Simulation summary

C13H14N3O4P (C2)
functional: r2SCAN+rVV10
conduction-band effective mass along c: 3.6 m₀

AuBiSrTe3 (P2_1/m)
functional: r2SCAN+rVV10 shifted to the HSE06 gap
long-wavelength refractive index: 3.58
electronic part of the relative permittivity (ε_el): 12.8
real part of the complex refractive index at 589 nm: 4.82
long-wavelength birefringence: 0.148
optical anisotropy Δn (589 nm): 0.815
direct-transition absorption onset at α = 1 × 10⁴ cm⁻¹: 1.62 eV

Sc3LaS6 (P2_1/m)
functional: r2SCAN
hull distance: 32 meV atom⁻¹
atomization energy per atom: 5.64 eV/atom
density: 3.65 g/cm^3

Ga2CuPtCa (P4/nmm)
functional: r2SCAN
principal EFG component V_zz at the Ca site: 1.54 ×10²¹ V/m²
Ca-site field-gradient asymmetry parameter: 0.00
magnitude of C_Q(Ca): 1.52 MHz
highest-frequency Ca NQR line: 0.325 MHz
principal EFG component V_zz at the Cu site: 3.94 ×10²¹ V/m²
Cu-site field-gradient asymmetry parameter: 0.00